Computed values

amorphous Zn74Ge26 oxide by r2SCAN (remark: a learned potential made the glass) → DC dielectric constant 11.1
melt-quenched amorphous 32.8MgO–32.8ZnO–13Ga2O3–21.5HfO2 (mol%) by r2SCAN (remark: a learned potential made the glass) → DC dielectric constant 13.3
melt-quenched amorphous Ge27As22Se27Te24 by r2SCAN (remark: a learned potential made the glass) → DC dielectric constant 14.5
melt-quenched amorphous 62.6ZrO2–15.3Al2O3–14.7SiO2–7.4Ta2O5 (mol%) by r²SCAN+rVV10 (remark: a learned potential made the glass) → density ρ 5.013 g cm⁻³, Young modulus 121 GPa, average cation CN 5.59, average bond length 2.002 Å, energy of formation from the elements -3.38 eV per atom